Computed values

formula, symmetry, case, theory, remark, formation enthalpy [eV]
HfTaSSe₃, No. 156, "neutral sulfur interstitial (Sᵢ), 24-atom cell, from the pure elements", r2SCAN meta-GGA, doubtful: it includes the strain energy of another functional's geometry, 1.19
Y2Ir4RhB4, Fmmm, "neutral Y vacancy, 33-atom cell, from the pure elements", DFT (PBEsol), -, 3.47
Ca₂La₄As₃N₂, No. 139, "neutral lanthanum monovacancy (V_La), 33-atom cell, from the pure elements", DFT-LDA, doubtful: it includes the strain energy of another functional's geometry, 2.60
Pt₂Cu₃, No. 12, "neutral interstitial carbon (Cᵢ), 30-atom cell, Cu-rich", HSE06 hybrid DFT, doubtful: it includes the strain energy of another functional's geometry, 2.54
BaZnIn₆, No. 123, "neutral indium monovacancy (V_In) (next to 3 In and 2 Zn), 32-atom cell, from the pure elements", HSE06 hybrid DFT, doubtful: it includes the strain energy of another functional's geometry, 0.60
Sc2RhGa8, P4/mmm, "neutral Sc vacancy, 33-atom cell, from the pure elements", PET-OMAD-S (machine-learned potential), -, 2.51
KAuS₃, No. 15, "neutral sulfur monovacancy (V_S) (4-fold site), 30-atom cell, from the pure elements", r2SCAN meta-GGA, -, 0.47
La₂Y₂Sn₂O, No. 139, "neutral tin-on-yttrium antisite defect (Sn_Y), 35-atom cell, from the pure elements", HSE06 hybrid DFT, doubtful: it includes the strain energy of another functional's geometry, 2.13
Sr₃Ag₂Ga₇, No. 12, "neutral silver monovacancy (V_Ag), 36-atom cell, from the pure elements", HSE06 hybrid DFT, doubtful: it includes the strain energy of another functional's geometry, 0.59
Na2LiRhH6, P-3m1, "neutral Li-on-Na antisite, 60-atom cell, from the pure elements", DFT (PBEsol), -, -0.09
Ga₈Te₃Se₄S, No. 6, "neutral sulfur-on-tellurium antisite defect (S_Te) (site 2 of 3), 32-atom cell, from the pure elements", rVV10, -, -0.76
Ag2PbGeS4, Ama2, "neutral Ge-on-Pb antisite, 32-atom cell, from the pure elements", TM, doubtful: it includes the strain energy of another functional's geometry, 1.32
Y₃FeAl₃Sn₂, No. 189, "neutral aluminum monovacancy (V_Al), 27-atom cell, from the pure elements", PET-OMat-S (machine-learned potential), -, 2.04
Mg₂Pt₄AlSi₃, No. 115, "neutral platinum monovacancy (V_Pt) (site 1 of 3), 40-atom cell, from the pure elements", DFT (PBEsol), -, 1.87
Hg₂Zn₃S₃Se₂, No. 160, "neutral selenium-on-sulfur antisite defect (Se_S) (site 1 of 3), 40-atom cell, from the pure elements", optPBE-vdW, -, 0.24
La₂Zn₇Ga, No. 115, "neutral zinc monovacancy (V_Zn) (site 4 of 5), 30-atom cell, from the pure elements", DFT (PBEsol), -, 1.33
Li₃LaAt₆, No. 5, "neutral astatine monovacancy (V_At) (site 3 of 3), 30-atom cell, from the pure elements", DFT (PBEsol), -, 3.16
ZrTiCSe, No. 186, "neutral titanium interstitial (Tiᵢ), 32-atom cell, from the pure elements", DFT-LDA, doubtful: it includes the strain energy of another functional's geometry, 3.27
Fe₈Al, No. 139, "neutral aluminum-on-iron antisite defect (Al_Fe) (next to 2 Al and 12 Fe), 27-atom cell, Al-rich", r2SCAN meta-GGA, -, -0.59
SrSnGeO5, C2/c, "neutral H interstitial, 32-atom cell, from the pure elements", SCAN+rVV10, doubtful: it includes the strain energy of another functional's geometry, 1.63
GaAl₃P₂As₂, No. 38, "neutral aluminum monovacancy (V_Al) (site 2 of 2), 32-atom cell, from the pure elements", r2SCAN meta-GGA, -, 5.01
In₃GaP₂Sb₂, No. 6, "neutral phosphorus monovacancy (V_P) (next to 2 Ga and 2 In), 32-atom cell, from the pure elements", DFT (PBEsol), -, 0.94
Nb7Rh, R-3m, "neutral Rh vacancy, 32-atom cell, Nb-rich", r2SCAN meta-GGA, -, 2.81
Ti₃Fe, No. 63, "neutral titanium monovacancy (V_Ti) (14-fold site), 24-atom cell, Fe-rich", r2SCAN meta-GGA, -, 2.66